DFT results

cubic diamond (C), point defect Zn_C, charge state -2 / r2SCAN (remark: such values missed their lab check) / initial-state C 1s binding-energy shift from the perfect crystal (mean over 4 atoms 1.8 Å from the defect's centre): -4.23 eV / initial-state C 1s binding-energy shift from the perfect crystal (mean over 11 atoms 2.6 Å from the defect's centre): -1.75 eV
4H-SiC [P63mc], point defect B_Si, 4H, q = -1, Si site (4 × C at 1.89–1.90 Å) / r2SCAN (remark: such values missed their lab check) / initial-state C 1s binding-energy shift from the perfect crystal (mean over 4 atoms 1.8 Å from the defect's centre): -0.58 eV